At the PBEsol level, ordered Sc₀.₇₅In₀.₂₅N in Pm3̄m, #221 (+2% biaxial strain in the (001) plane) (remark: doubtful) shows a static k value of 98.2.
At the PBEsol level, vacancy-ordered double perovskite Cs₂PtCl₆ in Fm3̄m, #225 (+1.6% uniaxial strain along [110]) shows a static k value of 5.7.